DFT results

Compound & Symmetry & System & Functional & Result & experiment \\
\hline
Mg2Cd5Te7 & R3m & - & PBEsol & volume per atom 33.9 Å³ per atom & - \\
Cs2AgBiBr6 & Fm-3m & - & HSE06 & volume per atom 37.2 Å³ per atom & - \\
Au$_3$NbTe$_4$ & P$\bar{4}$3m, #215 & - & PBEsol & calculated band gap 1.02 eV & - \\
In3TiRh4 & P4/mmm & - & r2SCAN & calculated band gap 0.00 eV & - \\
Ba$_2$SnGe & Amm2, #38 & - & HSE06 & minimum optical phonon frequency ω$_{min}$ at the Γ point (imaginary modes negative) 66.72 cm⁻¹ & - \\
TaReMoP$_3$ & Cm, #8 & - & HSE06 & calculated band gap 0.00 eV & - \\
TaMoNiPt & Pmmm, #47 & - & PBEsol & bulk elastic modulus 264 GPa & - \\
Cu$_{10}$AgAu & C2/m, #12 & - & r2SCAN+SOC & electronic density of states near the Fermi level (within about 0.4 eV) 0.295 states/eV per atom & - \\
Ta$_2$Ru$_2$NiCo$_3$ & C2/m, #12 & - & HSE06 & electronic density of states near the Fermi level (within about 0.2 eV) 0.364 states/eV per atom; G$_{Hill}$ 148.1 GPa; VRH Young's modulus 377.1 GPa; Poisson's ratio from the Hill-averaged bulk and shear moduli 0.273; polycrystalline P-wave velocity 6.020 km/s; S-wave velocity of the polycrystalline material 3.362 km/s & - \\
MoGeAs & P4/nmm & - & HSE06 & electronic density of states near the Fermi level (within about 0.2 eV) 0.500 states/eV per atom & - \\
Fr2AgBiBr5Cl & I4mm & - & r2SCAN+D3(BJ)-ATM & formation enthalpy -1.48 eV atom⁻¹ & - \\
double perovskite LiLa$_2$NbO$_6$ & - & [001]–[010] shear strain: +3% & HSE06 & calculated band gap 5.12 eV & - \\
Li2O & Fm-3m & +1.5% uniaxial strain along [001] & r2SCAN & low-frequency dielectric constant 7.1 & unstrained Li2O (Fm-3m): static permittivity 6 (at 7-15 GHz, before irradiation, microwave cavity perturbation) \\
Cd$_4$MgSeTe$_4$ & R3m, #160 & - & mTASK & calculated band gap 1.96 eV & - \\
Ca$_2$SnF$_8$ & C2/m, #12 & at the lattice parameters of Sr$_2$SnF$_8$ & SevenNet-0 (machine-learned potential) & minimum optical phonon frequency ω$_{min}$ at the Γ point (imaginary modes negative) 78.79 cm⁻¹ & - \\
VTiRh$_6$ & P4/mmm, #123 & - & HSEsol & volume per atom 13.2 Å³ per atom & - \\